First-principles data

Within r²SCAN, B on C's site in 4H-SiC in P63mc (4H polytype, quasi-cubic (k) C site, charge -1) is found to have a distance from B to Si (the 4 nearest Si) of 1.90 Å and a stretching force constant between B and Si (the 4 nearest Si) of 13.7 eV/Å².